Formula  Symmetry  System  Method  Remark  Result
non-crystalline sp² BN  -  reaction B-N + NH3 → B-NH2 + H-N of one molecule with one B-N bond, representative scissile bond of 1.5 Å, attacked B center 3-fold coordinated by N, departing N 3-fold by B, angled 114° and 115° from that bond  r2SCAN+rVV10  the glass is a bond-switching model; other bonds change too  ΔZPE of the pre-reaction complex (vs. free molecule + bare glass) 0.18 eV; zero-point contribution to the energy of reaction (referenced to the isolated molecule and pristine glass) 0.23 eV
single gas-phase pair of neutral As and Hg atoms  -  zero of energy at infinitely separated atoms, lowest electronic state obtained  scalar-relativistic r2SCAN  not checked against measurements  interatomic potential at 0.35 Å 9081.5 eV; interatomic potential at 0.4 Å 6255.0 eV; interatomic potential at 0.45 Å 4420.6 eV; interatomic potential at 0.5 Å 3155.0 eV; interatomic potential at 0.6 Å 1664.8 eV; interatomic potential at 0.7 Å 948.2 eV
Ta-substituted 2H-WSe2 (P63/mmc, 12.5% of the W sublattice, 2.0×10²¹ dopants/cm³)  -  layered bulk, neutral dopants in a periodic supercell, undoped r2SCAN+rVV10 lattice parameters, without SOC  TASK on r2SCAN+rVV10 geometries  the same calculation in HSE06 missed its lab check  computed doped-minus-undoped band gap difference using the host-like band edges -0.118 eV
fluorinated monoclinic ZrO2(-111), with 18.0 F per nm²  -  etch step *ZrF4 + *O + HF(g) + H2O(g) → *ZrF4-F + *O-H + H2O(g) (HF splitting its H-F bond over ZrF4 and O, with H2O as the proton's relay), at a site with one Zr that starts bonded to O at 1.97, O at 1.99, O at 2.24, F at 2.02, F at 2.07, F at 2.16 and F at 2.36 Å, 1.33 nm² cell  HSE06-D3(BJ)//r2SCAN+rVV10  not checked against measurements; an adsorbed atom ends beneath the surface; other bonds change too; the surface is metastable, as it has a lower form  reaction energy from separated reactants to separated products at the most favorable site found 0.19 eV
pristine Mo(110)  -  bis(ethylcyclopentadienyl)ruthenium adsorbed on a full inhibitor layer of 3-hexyne (bound by hexyne → C6H9* + ½ H2; 3.3 per nm²), less one molecule per cell,, supercell area 1.54 nm², p_gas = 10 Pa  transition-state theory on optB88-vdW//r2SCAN+rVV10  not checked against measurements; with estimated vibrations  log10 of the equilibrium site occupancy (fraction of sites) by the intact molecule at 250 °C, neglecting reactions -6.8
GaP  -  phosphorus-site hydrogen, defect charge +2, H relaxes away from the ideal site  r²SCAN  -  d(H–Ga) for the nearest Ga atom among the neighbours of H and of its original site 1.64 Å; H–Ga distance for the 2nd to 4th nearest Ga atoms among the neighbors of H and of its initial site 3.07 Å
SiH3F on the Si/Ti-terminated (0001) surface of Ti5Si3  -  -  RPBE//rev-vdW-DF2  the same calculation in rev-vdW-DF2 missed its lab check on binding energies; the program warned about an electronic state  harmonic Gibbs free energy of adsorption at 10 Pa and 200 °C -0.54 eV; harmonic Gibbs free energy of adsorption at 10 Pa and 300 °C -0.28 eV; harmonic Gibbs free energy of adsorption at 10 Pa and 400 °C -0.03 eV
Al2O3 on (110) In0.5Ga0.5As  -  model's 18 Al atoms bonded to five O in the amorphous Al2O3 in a stack  PBEsol on HSE06 geometries  atoms' shifts narrowly missed their lab check; one small model of the interface; the alloy is an ordered stand-in; the frozen core made Al's shifts 12% off in test molecules  average Al 2p binding-energy shift in the initial-state approximation, referenced to the mean of the aluminum atoms inside the amorphous Al2O3 0.03 eV; lowest initial-state Al 2p BE shift with respect to the average line position inside the a-Al2O3 -0.31 eV; maximum initial-state Al 2p core-level shift relative to the mean line inside the amorphous Al2O3 0.26 eV
cubic Cu  Fm-3m  substrate-free layer, 2.32 nm thick, parallel to the (100) plane, thickness 13 ML, temperature 300 K, current direction [001]  PBEsol on rescaled r2SCAN geometries  not checked against measurements  ballistic conductance per unit width 31.8 G₀/nm; area-specific ballistic conductance G_bal/A 1.07 ×10¹⁵ S/m²; ballistic conductance per unit area normalised by its bulk value 0.953; conductivity ratio σ/σ_bulk assuming equal, constant relaxation times 0.921
Hf0.5Zr0.5O2:Y (6.25 cat%) in the monoclinic P21/c phase with compensating V_O on 1.56% of sites  -  epitaxially strained to the (111) plane of the polar phase at +1% biaxial strain, in its own lowest-energy orientation, single Hf15Zr15Y2O63 SQS  r²SCAN  not checked against measurements; the monoclinic phase is strongly distorted  short lattice constant of the pseudocubic cell 5.117 Å; length of the middle pseudocubic axis 5.220 Å; longest pseudocubic lattice parameter 5.442 Å
gaseous SiF(OH)2  -  name: fluorodihydroxosilicon  ωB97M-V//ωB97X-D3(BJ)  -  Si 3s AO contribution to the excess-electron MO (optimized anion) 36 %; Si 3p AO contribution to the excess-electron MO (optimized anion) 34 %; O 2p AO contribution to the excess-electron MO (optimized anion) 11 %; H 1s AO contribution to the excess-electron MO (optimized anion) 6 %; F 2p AO contribution to the excess-electron MO (optimized anion) 5 %; proportion of the added electron's orbital lying outside the occupied shells of the free atoms at the optimized anion geometry 5 %
amorphous Si36N22C28H54 (SiCN:H, [H] = 39 at.%)  -  reaction Si-N + HCl → Si-Cl + H-N of one molecule with one Si-N bond, at one 1.77 Å bond picked as typical, with the attacked Si bonded to 3 N and 1 C, and the leaving N to 3 Si at angles of 118° and 122° to the bond, before the molecule comes  r2SCAN+rVV10  the glass is a bond-switching model  Bader charge on the attacked Si atom 3.03 e; net Bader charge on the departing N -2.31 e
cubic zinc-blende AlN with 8.33% of the cations substituted by Zn and 8.33% by Hf  -  0 GPa, Al40Zn4Hf4N48 quasirandom supercell, single configuration  r2SCAN+rVV10  not checked against measurements  ΔE relative to wurtzite 38.0 meV per formula unit
amorphous InGaZnO4 generated with a cooling rate of 3 K/ps  -  O atom (bonded to 1 In, 2 Ga and 1 Zn; 2.62 Å from the defect) at interstitial H (charge -1; as H on metal; nearest metals Ga at 1.6 Å, Zn at 1.8 Å, Zn at 2.5 Å, Ga at 2.6 Å and Zn at 2.7 Å)  HSE06 on r2SCAN geometries  such values missed their lab check; a learned potential made the glass; usually not the lowest form at this charge  ¹⁷O C_Q 2.15 MHz
Ni(EtCp) adsorbed on Si-terminated NiSi2(111)  -  -  r2SCAN+rVV10//rev-vdW-DF2  the same calculation in rev-vdW-DF2 missed its lab check  formation energy relative to Ni(s), CH4(g) and H2(g) 6.34 eV
single gas-phase pair of neutral Mg and Fe atoms  -  lowest electronic state found, head-on collision, vs. center-of-mass energy  scalar-relativistic r2SCAN  not checked against measurements  distance of closest approach r0 at E = 1 eV 1.893 Å; distance of closest approach r0 at E = 3 eV 1.701 Å; distance of closest approach r0 at E = 10 eV 1.405 Å; distance of closest approach r0 at E = 30 eV 1.137 Å; distance of closest approach r0 at E = 100 eV 0.877 Å; distance of closest approach r0 at E = 300 eV 0.638 Å
gas-phase reaction Mo(NEt2)4 → Mo(NHEt)(NEt2)3 + C2H4  -  -  ωB97M(2)//PBE0-D3(BJ)  not checked against measurements  HTS − H_reactants at 298 K, single step 276.1 kJ/mol
non-crystalline Ga-Zn oxide of metal composition Ga:Zn = 1:2  -  O atom (neighbours Ga at 1.79 Å (which has 3 O), Zn at 1.94 Å (4 O), Zn at 1.96 Å (4 O); 3.23 Å from the defect) at an O vacancy (charge +1; the missing O was bonded to 1 Ga and 2 Zn; nearest metals Zn at 1.7 Å, Ga at 1.9 Å, Zn at 2.5 Å, Zn at 3.4 Å and Zn at 3.4 Å)  LAK on r2SCAN geometries  not checked against measurements; a learned potential made the glass; this form is never the stable one in HSE06  isotropic hyperfine interaction constant of the ¹⁷O nucleus -24.1 MHz; principal value of A(¹⁷O) with the smallest magnitude -12.7 MHz; principal value of A(¹⁷O) with the second-largest magnitude -13.3 MHz; principal ¹⁷O hyperfine coupling constant of largest magnitude -46.4 MHz
substitutional tungsten on an titanium site in a-Ti35Al15N50  -  averaged over the different sites  PBEsol on r2SCAN geometries  not checked against measurements; a learned potential made the glass; some hops differ from the host atom's; sites were chosen for an easy hop of the host's atom  defect-pair binding energy with a neighbouring V_Ti (positive: attractive, negative: repulsive) 0.02 eV; vacancy-hop activation energy relative to Ti self-diffusion (migration barrier difference minus binding energy) 0.08 eV
reaction Ru(CO)5(g) + e⁻ → Ru(CO)4⁻(g) + CO⁺(g) + e⁻  -  -  r2SCAN-D4//ωB97X-D3(BJ)  not checked against measurements  reaction threshold energy from thermochemistry at 0 K 13.21 eV
gas-phase dissociation Ga(O)Me⁻ → GaO + CH3⁻  -  -  ωB97M-V//ωB97X-D3(BJ)  not checked against measurements  0 K dissociation energy 3.34 eV
Si(100)-(2×1) passivated with one H per dimer atom (two per dimer)  -  etch step (*Ge)2(*GeH)SiF + HF(g) → (*Ge)(*GeH)SiF2 + *GeH (HF breaking the Si-Ge back bond; Ge in place of three of the site's Si neighbours), lateral cell area of 1.18 nm²  transition-state theory on RPBE//r2SCAN+rVV10  r2SCAN+rVV10 missed its lab check on barriers  log10 of the reaction rate per free site (s⁻¹) from the gas at 1 Torr and 25 °C -20.6; log10 of the reaction rate per free site (s⁻¹) from the gas at 1 Torr and 250 °C -10.5; log10 of the reaction rate per free site (s⁻¹) from the gas at 1 Torr and 600 °C -5.0
InP (F-43m) with Cd on 6.25% of the In sites (1.2×10²¹ cm⁻³)  -  periodic array of neutral dopants, at the undoped r2SCAN+rVV10 lattice, no spin-orbit coupling  TASK on r2SCAN geometries  not checked against measurements  rigid-band EV − EF of the undoped host at the same hole density 0.286 eV; density of states at the Fermi energy for a rigid-band model of the pristine host with equal hole density 6.8e+21 per eV per cm³
the reaction CH2N* → CH2* + N* on Si-terminated CoSi2(111)  -  -  harmonic transition-state theory on r2SCAN+rVV10//rev-vdW-DF2  the same calculation in rev-vdW-DF2 missed its lab check on barriers; the surface itself rearranges  log10 kb (s⁻¹ per site, unit coverages) at 300 °C 1.4
Ge–Si bond cleavage in Ge(SiH3)(OH)2-SiH3 (SiGe cluster model) by OH⁻ and N(CH3)4⁺ in aqueous solution  -  3 extra explicit H2O, [preassociated etchant] = 1 M, associative mechanism  r2SCAN-D4/SMD//B3LYP-D4  this method missed its lab check  product-complex free energy at 25 °C, referenced to the free reactants -23.3 kJ/mol
gas-phase oxidative addition Ru(cymene) + HCl → RuH(cymene)Cl  -  cymene: p-cymene  ωB97X-D3(BJ)  -  interatomic distance of the former Cl–H bond in the product 2.75 Å; residual Cl···H Mayer bond order in the product after cleavage of that bond 0.00; length of the newly formed Ru–Cl bond in the product 2.28 Å; Mayer's bond order for the new ruthenium-chlorine bond in the reaction product 0.88; length of the newly formed Ru–H bond in the product 1.60 Å; Mayer's bond order for the new ruthenium-hydrogen bond in the reaction product 0.93
bare TiN(100) slab  -  reaction [C2H6N]* + Ru(C6H6)(chd) → [C2H6N]Ru(C6H6)* + chd (Ru(C6H6)(chd) = (benzene)(1,3-cyclohexadiene)ruthenium) at a full inhibitor layer of bis(dimethylamino)dimethylsilane (bound by SiMe2(NMe2)2 → SiC4H12N* + C2H6N*; 1.1 per nm²), less one molecule per cell,, supercell area 1.78 nm², p_gas = 10 Pa  transition-state theory on optB88-vdW//r2SCAN+rVV10  not checked against measurements; from a constrained structure, not a true saddle; its electronic state is in doubt; the final products' energy is unknown; with estimated vibrations  log10 of the site-normalised net rate (s⁻¹) at 150 °C, parallel reactions not considered -34.0; log10 of the site-normalised net rate (s⁻¹) at 250 °C, parallel reactions not considered -27.7; log10 of the site-normalised net rate (s⁻¹) at 350 °C, parallel reactions not considered -23.4
alpha-Al2O3  R-3c  nitrogen in an interstitial position, charge +2, spin 1/2, about C1 symmetry, nucleus: Al with 6 O at 1.84 to 2.03 Å, 2.6 Å from the atom with the most spin  HSE06  a lower, rearranged state exists; the isotropic part lacks core polarization  ²⁷Al Fermi contact coupling A_iso 17.8 MHz; axial hyperfine coupling constant b of ²⁷Al with A∥ = a + 2b 1.77 MHz
cubic Pt  Fm-3m  Cl bound to a monovacancy  r²SCAN  not checked against measurements; run without spin, though r2SCAN would give the crystal moments; the small cell strains the interstitial, raising its energy  log₁₀ cv for 50% Cl trapping at 100 °C (cv in vacancies per host atom) -45.6; log₁₀ cv for 50% Cl trapping at 400 °C (cv in vacancies per host atom) -25.9; log₁₀ cv for 50% Cl trapping at 800 °C (cv in vacancies per host atom) -16.8
gaseous TaCl2(OMe)⁺  -  doublet, cation of: dichloro(methoxo)tantalum  ωB97X-D3(BJ)  -  zero-point energy 1.217 eV; lowest vibrational frequency in the harmonic approximation 31 1/cm; highest harmonic frequency 3210 1/cm
gas-phase reaction SiH3(nPr) → SiH3 + nPr  -  -  a collision-limit estimate on ωB97M(2)//PBE0-D3(BJ)  not checked against measurements  log10(k∞,max/s⁻¹) at 200 °C -20.7; log10(k∞,max/s⁻¹) at 300 °C -13.8; log10(k∞,max/s⁻¹) at 400 °C -8.9
a stack of α-In2Se3 (fourfold side down), α-In2Se3 (fourfold side up) and α-In2Se3 (fourfold side down) (bottom to top) in AbBcA BaCcB CaAbC stacking  -  sites lettered from the bottom, anions in capitals  HSE06 on r2SCAN+rVV10 geometries  not checked against measurements  computed band gap 1.2 eV